Q: What does HSE06 ΔSCF on r²SCAN+rVV10 geometries give for an O atom (in C9H21O6Ti; bonded to 2 O) of the adsorbed product of the step O-Ti(OiPr)3* + O3 → O-Ti(OiPr)2(OCMe2-OOOH)* (earlier: Ti(OiPr)4 binds at O-H and loses OiPr as iPrOH) on hydroxylated anatase TiO2(001), with 4.7 terminal OH per nm² (coverage 0.78 per nm²) (remark: its lab check passed, but had no case like this; the real surface's full reconstruction is left out; the product may have lower forms; less sure, as electrons probably drifted into a level that the hole pulls down)?
A: The O 1s XPS peak position on a binding-energy scale zeroed at the adsorbate-free surface's vacuum level and calibrated with one measured line is 539.98 eV and the O 1s relative binding energy (substrate line set to zero) is 4.22 eV.

Q: What does HSE06 hybrid DFT give for interstitial O in amorphous InGaZnO4 of low density (5.53 g/cm³) (Fermi level at the conduction band minimum, against ½O2) (remark: a learned potential made the glass; not checked against measurements, and a related check on crystals missed)?
A: The σ of the defect formation energy E^f over all sampled sites for q = 0 is 0.26 eV and the σ of the defect formation energy E^f over all sampled sites for q = -2 is 0.42 eV.

Q: What does r2SCAN meta-GGA give for S on Si's site in diamond cubic Si [Fd-3m] (in its lowest form at each charge)?
A: The principal value of the isotropic elastic dipole tensor, P, for q = 0 (positive = expansive) is -0.7 eV.

Q: What does rev-vdW-DF2//r²SCAN+rVV10 give for the reaction Al* + 3 F* + H2(g) → Al vacancy + AlHF2(g) + HF(g) at a top Al atom (originally bonded to 3 O and 3 F) on α-Al2O3(0001) slab with a fluorinated surface holding 15.3 F per nm² (1.37 nm² supercell) (remark: r2SCAN+rVV10 missed its lab check on which materials etch)?
A: The overall reaction energy per removed atom is 5.52 eV.